Calculated properties

## hexagonal MgRh$_{6}$SiAs$_{3}$ (P-6m2, #187)
r²SCAN-L results
remark: doubtful: it includes the strain energy of another functional's geometry
E$_{f}$: -0.6 eV atom⁻¹

## ZnVO3 (Pnma), (001) surface, 7.5 Å film
AM05 results
maximum local spin moment: 1.557 μ_B